Calculated properties

| Compound | Space group | System | Method | Remark | Result |
|---|---|---|---|---|---|
| cubic boron arsenide | F4̄3m | - | PBEsol (partly with r2SCAN force constants) + 3- and 4-phonon and isotope scattering | not checked against measurements | mode-averaged phonon scattering rate at room temperature for a frequency of 1.5 THz 3.7 ns⁻¹; mode-averaged phonon scattering rate at room temperature for a frequency of 2 THz 7.9 ns⁻¹; mode-averaged phonon scattering rate at room temperature for a frequency of 3 THz 6.9 ns⁻¹; mode-averaged phonon scattering rate at room temperature for a frequency of 4 THz 5.0 ns⁻¹; mode-averaged phonon scattering rate at room temperature for a frequency of 6 THz 4.0 ns⁻¹; mode-averaged phonon scattering rate at room temperature for a frequency of 8 THz 11 ns⁻¹ |
| monoclinic ZrO2 | P21/c | - | HSE06 (partly with r2SCAN force constants) + 3- and 4-phonon and isotope scattering | not checked against measurements; the host's anharmonic force constants fit less well than usual | mode-averaged phonon scattering rate at room temperature for a frequency of 1.5 THz 48 ns⁻¹; mode-averaged phonon scattering rate at room temperature for a frequency of 2 THz 80 ns⁻¹; mode-averaged phonon scattering rate at room temperature for a frequency of 3 THz 150 ns⁻¹; mode-averaged phonon scattering rate at room temperature for a frequency of 4 THz 260 ns⁻¹; mode-averaged phonon scattering rate at room temperature for a frequency of 6 THz 470 ns⁻¹; mode-averaged phonon scattering rate at room temperature for a frequency of 8 THz 670 ns⁻¹ |
| cubic cadmium telluride | - | - | PBEsol (partly with r2SCAN force constants) + 3- and 4-phonon and isotope scattering | not checked against measurements | mode-averaged phonon scattering rate at room temperature for a frequency of 0.5 THz 6.3 ns⁻¹; mode-averaged phonon scattering rate at room temperature for a frequency of 1 THz 75 ns⁻¹; mode-averaged phonon scattering rate at room temperature for a frequency of 1.5 THz 160 ns⁻¹ |
| diamond (carbon) | - | - | r2SCAN + 3- and 4-phonon and isotope scattering | not checked against measurements | mode-averaged phonon scattering rate at room temperature for a frequency of 4 THz 4.6 ns⁻¹; mode-averaged phonon scattering rate at room temperature for a frequency of 6 THz 8.8 ns⁻¹; mode-averaged phonon scattering rate at room temperature for a frequency of 8 THz 13 ns⁻¹; mode-averaged phonon scattering rate at room temperature for a frequency of 12 THz 19 ns⁻¹; mode-averaged phonon scattering rate at room temperature for a frequency of 16 THz 21 ns⁻¹; mode-averaged phonon scattering rate at room temperature for a frequency of 24 THz 40 ns⁻¹ |
| 4H-silicon carbide | P6₃mc | 4H polytype | r2SCAN + 3- and 4-phonon and isotope scattering | not checked against measurements | mode-averaged phonon scattering rate at room temperature for a frequency of 2 THz 1.8 ns⁻¹; mode-averaged phonon scattering rate at room temperature for a frequency of 3 THz 6.6 ns⁻¹; mode-averaged phonon scattering rate at room temperature for a frequency of 4 THz 6.4 ns⁻¹; mode-averaged phonon scattering rate at room temperature for a frequency of 6 THz 23 ns⁻¹; mode-averaged phonon scattering rate at room temperature for a frequency of 8 THz 30 ns⁻¹; mode-averaged phonon scattering rate at room temperature for a frequency of 12 THz 100 ns⁻¹ |
| corundum (alumina) | - | - | HSE06 (partly with r2SCAN force constants) + 3- and 4-phonon and isotope scattering | not checked against measurements | mode-averaged phonon scattering rate at room temperature for a frequency of 2 THz 40 ns⁻¹; mode-averaged phonon scattering rate at room temperature for a frequency of 3 THz 84 ns⁻¹; mode-averaged phonon scattering rate at room temperature for a frequency of 4 THz 140 ns⁻¹; mode-averaged phonon scattering rate at room temperature for a frequency of 6 THz 280 ns⁻¹; mode-averaged phonon scattering rate at room temperature for a frequency of 8 THz 380 ns⁻¹; mode-averaged phonon scattering rate at room temperature for a frequency of 12 THz 380 ns⁻¹ |
| wurtzite gallium nitride | P6₃mc | - | r2SCAN + 3- and 4-phonon and isotope scattering | not checked against measurements | mode-averaged phonon scattering rate at room temperature for a frequency of 1 THz 1.2 ns⁻¹; mode-averaged phonon scattering rate at room temperature for a frequency of 1.5 THz 2.2 ns⁻¹; mode-averaged phonon scattering rate at room temperature for a frequency of 2 THz 3.8 ns⁻¹; mode-averaged phonon scattering rate at room temperature for a frequency of 3 THz 12 ns⁻¹; mode-averaged phonon scattering rate at room temperature for a frequency of 4 THz 30 ns⁻¹; mode-averaged phonon scattering rate at room temperature for a frequency of 6 THz 27 ns⁻¹ |
| monoclinic HfO2 | P21/c | - | PBEsol (partly with r2SCAN force constants) + 3- and 4-phonon and isotope scattering | not checked against measurements; the host's anharmonic force constants fit less well than usual | mode-averaged phonon scattering rate at room temperature for a frequency of 1.5 THz 40 ns⁻¹; mode-averaged phonon scattering rate at room temperature for a frequency of 2 THz 60 ns⁻¹; mode-averaged phonon scattering rate at room temperature for a frequency of 3 THz 120 ns⁻¹; mode-averaged phonon scattering rate at room temperature for a frequency of 4 THz 180 ns⁻¹; mode-averaged phonon scattering rate at room temperature for a frequency of 6 THz 320 ns⁻¹; mode-averaged phonon scattering rate at room temperature for a frequency of 8 THz 670 ns⁻¹ |